Calculated properties

a freestanding 2H-phase MoS₂ monolayer with one S atom replaced by Cl under 2% in-plane biaxial compression was studied in r2SCAN+rVV10 (remark: such values missed their lab check), where its ε(1+/0) − E_v equals 1.21 eV, its E_c − ε(1+/0) equals 0.81 eV, its (+1/0) charge transition level relative to the vacuum level equals -4.89 eV, its ε(0/1-) − E_v equals 2.13 eV, its E_c − ε(0/1-) equals -0.10 eV and its (0/-1) charge transition level relative to the vacuum level equals -3.97 eV.
Cu-for-Pt substitution in a freestanding 1T-phase PtSe₂ monolayer was studied in HSE06 hybrid DFT (remark: such values missed their lab check), where its ε(0/1-) − E_v equals 0.97 eV, its E_c − ε(0/1-) equals 1.01 eV, its (0/-1) charge transition level relative to the vacuum level equals -5.17 eV, its ε(1-/2-) − E_v equals 2.25 eV, its E_c − ε(1-/2-) equals -0.27 eV and its (-1/-2) charge transition level relative to the vacuum level equals -3.88 eV.
Within r2SCAN with HSE06 band edges, interstitial Ru in wurtzite BeO (P63mc) (remark: a lower state may be missing; less sure for a partly filled d or f shell; an unsure finite-size correction; the host's gap may be too narrow) is found to have an ε(3+/2+) − E_v of 1.84 eV, an E_c − ε(3+/2+) of 7.72 eV, an ε(2+/1+) − E_v of 5.38 eV, an E_c − ε(2+/1+) of 4.19 eV, an ε(2-/4-) − E_v of 8.65 eV and an E_c − ε(2-/4-) of 0.92 eV.
A C interstitial (Cᵢ) in β-Si₃N₄ (net spin 1 μB at charge +1 and 2 μB at charge 0, in a metastable form at charge 0) was studied in DD-r2SCAN, where its ε(1+/0) − E_v equals 3.41 eV and its E_c − ε(1+/0) equals 3.54 eV.
Within r2SCAN with HSE06 band edges + a polaron self-interaction correction, a substitutional Mg impurity at the Ge site (Mg_Ge) in rutile GeO₂ (P4₂/mnm) (remark: the host's gap may be too narrow) is found to have an ε(1-/2-) − E_v of 1.32 eV and an E_c − ε(1-/2-) of 2.43 eV.
Within DD-r2SCAN, Au on Ga's site in zinc-blende GaP (F-43m) (net spin 2 μB at charge 0 and 1 μB at charge -1) (remark: the spin is unsure) is found to have an ε(0/1-) − E_v of 0.63 eV and an E_c − ε(0/1-) of 1.72 eV.
A substitutional P impurity at the O site (P_O) in alpha-Al₂O₃ (R3̄c) (net spin 1 μB at charge +2 and 0 μB at charge +1, in a metastable form at charge +1) was studied in DD-r2SCAN (remark: one charge is never the lowest (negative U)), where its ε(2+/1+) − E_v equals 3.86 eV and its E_c − ε(2+/1+) equals 6.29 eV.
Cd on W's site in 2H-WSe2 (P63/mmc) was studied in r2SCAN+rVV10 with HSE06 band edges, where its ε(1+/0) − E_v equals 0.13 eV, its E_c − ε(1+/0) equals 1.37 eV, its ε(0/1-) − E_v equals 0.45 eV, its E_c − ε(0/1-) equals 1.06 eV, its ε(1-/2-) − E_v equals 1.16 eV and its E_c − ε(1-/2-) equals 0.34 eV.
C on O's site in beta-Ga2O3 (C2/m) (on the O site with 3 Ga neighbours at a mean 1.87 Å, net spin 0 μB at charge 0 and 1 μB at charge -1) was studied in HSE06 hybrid DFT, where its ε(0/1-) − E_v equals 3.69 eV and its E_c − ε(0/1-) equals 0.52 eV.
Within r2SCAN+rVV10+SOC, N on S's site in free-standing monolayer 1T-ZrS2 (remark: depends on the cell's size; one charge is never the lowest in HSE06 (negative U); such values missed their lab check) is found to have an ε(1+/0) − E_v of -0.31 eV, an E_c − ε(1+/0) of 1.80 eV and a (+1/0) charge transition level relative to the vacuum level of -7.07 eV.
Within r2SCAN with HSE06 band edges, Cu on Mg's site in MgO (Fm-3m) (remark: less sure for a partly filled d or f shell; the host's gap may be too narrow; this method missed its lab check) is found to have an ε(1+/0) − E_v of 1.92 eV, an E_c − ε(1+/0) of 4.62 eV, an ε(0/1-) − E_v of 3.86 eV and an E_c − ε(0/1-) of 2.68 eV.
a-In₂O₃ with interstitial O (at a site where it rests at charge 0 as a peroxide ion, with O bonded to In at 2.16 Å, In at 2.22 Å, and O bonded to In at 2.11 Å, In at 2.33 Å, In at 2.53 Å) was studied in r2SCAN meta-GGA (remark: a learned potential made the glass; not checked against measurements, and a related check on crystals missed; one site in one model), where its ε(0/2-) − E_v equals 0.82 eV.